{"compound": "ZnAs2O4 (zinc metaarsenite)", "space_group": "P4_2/mbc", "method": "DFT-r2SCAN", "nearest neighbours (As–O) [Å]": 1.74, "nearest neighbours (Zn–O) [Å]": 2.02}
{"compound": "K3Cu2RhF9", "space_group": "C2/m", "method": "r2SCAN+U", "nearest neighbours (Cu–F) [Å]": 1.95, "nearest neighbours (Rh–F) [Å]": 2.00, "nearest neighbours (K–F) [Å]": 2.79}
{"compound": "Sc3Cu4Ge2Si2", "space_group": "Immm", "method": "DFT-r2SCAN", "nearest neighbours (Cu–Si) [Å]": 2.40, "nearest neighbours (Cu–Ge) [Å]": 2.44, "nearest neighbours (Sc–Ge) [Å]": 2.79, "nearest neighbours (Sc–Si) [Å]": 2.85}
{"compound": "NbCoIr", "space_group": "P6_3/mmc", "method": "DFT-r2SCAN", "nearest neighbours (Nb–Co) [Å]": 2.45, "nearest neighbours (Ir–Ir) [Å]": 2.68}
{"compound": "LaYCo2Sn2C", "space_group": "Cm", "method": "DFT-r2SCAN", "nearest neighbours (Co–C) [Å]": 1.71, "nearest neighbours (Co–Sn) [Å]": 2.51, "nearest neighbours (Y–C) [Å]": 2.67, "nearest neighbours (La–C) [Å]": 2.81}
{"compound": "PdPt7Ge2Bi2", "space_group": "I4/mmm", "method": "DFT-r2SCAN", "nearest neighbours (Pt–Ge) [Å]": 2.42, "nearest neighbours (Pd–Pt) [Å]": 2.77, "nearest neighbours (Pt–Bi) [Å]": 2.81}
{"compound": "Y2RhIrIn4", "space_group": "Amm2", "method": "DFT-r2SCAN", "nearest neighbours (Rh–In) [Å]": 2.75, "nearest neighbours (Ir–In) [Å]": 2.76, "nearest neighbours (Y–Rh) [Å]": 2.90, "nearest neighbours (Y–Ir) [Å]": 2.96}
{"compound": "KAsF6 (potassium hexafluoroarsenate(V))", "space_group": "R-3m", "method": "DFT-r2SCAN", "nearest neighbours (As–F) [Å]": 1.74, "nearest neighbours (K–F) [Å]": 2.85}
{"compound": "Ag2AuZn", "space_group": "I4/mmm", "method": "DFT-r2SCAN", "nearest neighbours (Au–Zn) [Å]": 2.67, "nearest neighbours (Ag–Zn) [Å]": 2.74, "nearest neighbours (Ag–Ag) [Å]": 2.86}
{"compound": "perovskite caesium calcium hydride", "method": "DFT-r2SCAN", "nearest neighbours (Ca–H) [Å]": 2.30, "nearest neighbours (Cs–H) [Å]": 3.25}
{"compound": "K2CuCdF6", "space_group": "Cmmm", "method": "r2SCAN+U", "nearest neighbours (Cu–F) [Å]": 1.89, "nearest neighbours (Cd–F) [Å]": 2.16, "nearest neighbours (K–F) [Å]": 2.94}
{"compound": "Ac4RhIr2", "space_group": "C2/m", "method": "DFT-r2SCAN", "nearest neighbours (Ac–Ir) [Å]": 2.90, "nearest neighbours (Ac–Rh) [Å]": 3.06}